## KCuO [I4/mmm], +1.5% biaxial strain in the (001) plane
SevenNet-l3i5 (machine-learned potential) results
lowest optical phonon at the zone centre (negative if imaginary): 57.93 cm⁻¹